Si(100)-(2×1) fully covered by NH2–Si–Si–H dimers, all oriented the same way within the row, etch step (*Si)2(*SiH)Si(NH2) + H2O(g) → (*Si)2(*SiH)Si(OH) + NH3(g) (H2O replacing NH2), 1.18 nm² slab model
functional: RPBE//r2SCAN+rVV10
remark: r2SCAN+rVV10 missed its lab check on barriers
energy barrier from the adsorbed reactants to the transition state: 1.01 eV
ΔE‡ measured from the separated reactants: 0.82 eV
reverse activation energy relative to the adsorbed products: 0.94 eV

low-cristobalite SiO2(101) carrying 4.9 surface-bound Cl per nm², reaction aniline → NHPh* + H* (by N-H scission, opening one of the surface's Si-O bonds), slab cell with a surface area of 1.63 nm²
functional: ωB97M-V//r2SCAN+rVV10
remark: r2SCAN+rVV10 missed its lab check on barriers
Ea from the adsorbed state: 1.76 eV
transition-state energy referenced to the reactants at infinite separation: 1.29 eV